First-principles data

Q: What does r²SCAN give for orthorhombic CaMg₂MoN₄ (space group Pmn2₁, no. 31)?
A: The elastic stiffness constant C44 is 49.7 GPa, the elastic stiffness constant C55 is 70.0 GPa and the elastic stiffness constant C66 is 61.9 GPa.

Task: estimate the r²SCAN+U and HSE06 result for monoclinic FeTiO₃ (space group Cc, no. 9).
Answer: elastic stiffness constant C11 329 GPa, elastic stiffness constant C12 139 GPa, elastic stiffness constant C13 128 GPa, elastic stiffness constant C22 305 GPa, elastic stiffness constant C23 114 GPa and elastic stiffness constant C33 248 GPa